the reaction MoO2Cl* → MoO2* + Cl* on Si-terminated hexagonal MoSi2(10-11) by harmonic transition-state theory on rev-vdW-DF2 (remark: this method missed its lab check on barriers) -> log10 of the rate constant of the forward reaction in s⁻¹ at 200 °C 5.8, log10 of the rate constant of the forward reaction in s⁻¹ at 300 °C 6.9, log10 of the rate constant of the forward reaction in s⁻¹ at 400 °C 7.7, base-10 logarithm of the per-site reverse rate constant in s⁻¹ at 300 °C and unit coverages 6.7
the reaction Si(CH3)(OH)* → SiCH3* + OH* on Mo(110) by harmonic transition-state theory on r2SCAN+rVV10//rev-vdW-DF2 (remark: the same calculation in rev-vdW-DF2 missed its lab check on barriers) -> log10 of the rate constant of the forward reaction in s⁻¹ at 200 °C 10.4, log10 of the rate constant of the forward reaction in s⁻¹ at 300 °C 10.9, log10 of the rate constant of the forward reaction in s⁻¹ at 400 °C 11.2, base-10 logarithm of the per-site reverse rate constant in s⁻¹ at 300 °C and unit coverages 3.4
the reaction Al(CH3)F* → Al(CH3)* + F* on Ru(0001) by harmonic transition-state theory on r2SCAN+rVV10//rev-vdW-DF2 (remark: the same calculation in rev-vdW-DF2 missed its lab check on barriers) -> log10 of the rate constant of the forward reaction in s⁻¹ at 200 °C 1.5, log10 of the rate constant of the forward reaction in s⁻¹ at 300 °C 3.6, log10 of the rate constant of the forward reaction in s⁻¹ at 400 °C 5.0, base-10 logarithm of the per-site reverse rate constant in s⁻¹ at 300 °C and unit coverages 11.4
elementary step HCN* + * → CH* + N* on Ir(111) by harmonic transition-state theory on r2SCAN+rVV10//rev-vdW-DF2 (remark: the same calculation in rev-vdW-DF2 missed its lab check on barriers) -> log10 of the rate constant of the forward reaction in s⁻¹ at 200 °C 4.3, log10 of the rate constant of the forward reaction in s⁻¹ at 300 °C 5.8, log10 of the rate constant of the forward reaction in s⁻¹ at 400 °C 6.9, base-10 logarithm of the per-site reverse rate constant in s⁻¹ at 300 °C and unit coverages -2.8, log10 of the reaction probability per gas-surface collision at 300 °C 0.0